We ran r2SCAN on Cl substituting for O in a stack of a-HfO2 and a-SiO2 between TiN(001) electrodes, with 1.7 extra O per nm² (11.3 Å from the electrode's outer plane at interface 1 (with the amorphous HfO2) and 0.9 Å from the boundary between the oxides, in the amorphous HfO2, at a site bonded to 3 Hf, 8.6×10¹³ per cm²) (remark: one site in one model) and found that its charge state at the electrode's Fermi level is 1 e, its number of Bader electrons that the electrode gains from the defect is 0.41, its Bader charge of the Cl atom is -0.74 e and its length of the Cl atom's shortest bond, to Hf is 2.610 Å.